First-principles data

SnWO5 in Pmm2; PBEsol; lattice constant a: 3.764 Å; unit-cell parameter b: 7.426 Å; unit-cell edge length c: 6.395 Å; crystallographic density D_x: 7.107 g cm⁻³; mean nearest-neighbour distance: 1.911 Å
NiPdSi in F-43m, No. 216; PET-OMat-S (machine-learned potential); frequency of the lowest Γ-point optical mode (negative values denote imaginary frequencies): 196.4 cm⁻¹
LuNi2B2C in I4/mmm; PBE; E_form: -0.51 eV/atom
L10 PdZn in P4/mmm, +1.6% uniaxial strain along [001], other dimensions held; PBE (remark: without LO-TO splitting); highest Γ-point phonon frequency: 188 cm⁻¹
ordered Hg0.5Zn0.5I2, 2D slab; HSE06; CBM depth below vacuum: 4.02 eV
GaCuSSe in Cc, No. 9, under biaxial strain of +1.2% in the (100) plane; RPBE; strain energy per atom: 2.262 meV/atom; mean in-plane stress σ_∥ (positive = tensile): 1.309 GPa
RuCaPbO4 in I4mm, No. 107; PBEsol; crystallographic density D_x: 7.521 g cm⁻³; mean nearest-neighbour distance: 2.068 Å; lattice constant a: 3.811 Å; unit-cell edge length c: 12.54 Å; first-shell ⟨d⟩ at the Pb site: 2.239 Å
HfSSe in P3m1, No. 156; LDA; bulk modulus B: 39 GPa
ZrHfSe2Te2 in P2/m, No. 10, uniaxial [001] strain of -2.4%; r2SCAN+D3(BJ); density of electronic states g(E) within roughly 0.2 eV on either side of the Fermi level: 0.090 states/eV per atom; strain energy per atom: 4.833 meV/atom; uniaxial stress (tension positive): -2.231 GPa
cubic potassium hexafluorosilicate, uniaxial [111] strain of +1.5%; PBEsol; static ε_r: 6.2
InGa2AlO6 in R3, +1% biaxial strain in the (0001) plane; PW91 (remark: doubtful); reciprocal of the direction-averaged inverse hole effective mass: 1.862 mₑ
MoTi2HfSi4 in Pmmm, No. 47; r2SCAN; mean atomic volume: 15.1 Å^3/atom
Ti2PbSrO6 in P4/mmm, No. 123, uniaxial [001] strain of -3%; WC (remark: doubtful); reciprocal of the direction-averaged inverse hole effective mass: 1.628 mₑ
titanium orthosilicate in F-43m, No. 216; RPBE; E_form: -2.73 eV/atom
Mn2Na2CS in P4mm, No. 99; SevenNet-l3i5 (machine-learned potential) (remark: doubtful: it relaxed to a cell whose proportions differ from the given one's by over 8%); mean atomic volume: 19.1 Å^3/atom
SnCuBaO4 in I4mm, No. 107; PBEsol; crystallographic density D_x: 6.707 g cm⁻³; mean nearest-neighbour distance: 2.106 Å; lattice constant a: 3.819 Å; unit-cell edge length c: 13.02 Å; mean distance between the barium site and the 4 closest atoms: 2.590 Å